DFT results

At the LAK on r2SCAN geometries level, an O atom (bonded to 1 In and 2 Ga; 3.39 Å from the defect) at an O vacancy (charge 0; the missing O was bonded to 1 In, 1 Ga and 2 Zn; nearest metals Ga at 1.7 Å, Zn at 1.7 Å, In at 2.6 Å, Zn at 2.8 Å and Ga at 3.7 Å) in amorphous phase of InGaZnO₄ (3 K/ps quench) (remark: such values missed their lab check; a learned potential made the glass) shows a quadrupole coupling C_Q of ¹⁷O of 4.90 MHz.